Simulation summary

We ran ωB97M-V/SMD//B3LYP-D4 on Al–N bond cleavage in Al(OH)F(H2O)-NHAl(OH)2(H2O) (a cluster model of AlN) by HF2⁻ in aqueous solution (3 further explicit waters, etchant at 1 mol/L, a path on which the metal first binds the new group) (remark: this method missed its lab check; no saddle was found, so a constrained structure stands in for it; includes the metal's uptake of water; the metal may hold too few waters; forms with a further bridge, which can be much lower, were left out) and found that its ΔE_el of the Al–N bond-breaking transition state TS3 vs. separated reactants is -102.4 kJ/mol.
We ran ωB97M-V/SMD//B3LYP-D4 on the reaction in which H3PO4 cleaves the Hf–N bond of Hf(OH)3-NHHf(OH)3, a model fragment of an oxidised hafnium nitride surface, in an aqueous medium (3 further explicit waters, etchant at 1 mol/L, a path on which the metal first binds the new group) (remark: this method missed its lab check; no saddle was found, so a constrained structure stands in for it; includes the metal's uptake of water; the metal may hold too few waters; forms with a further bridge, which can be much lower, were left out) and found that its ΔE_el of the Hf–N bond-breaking transition state TS3 vs. separated reactants is -252.6 kJ/mol.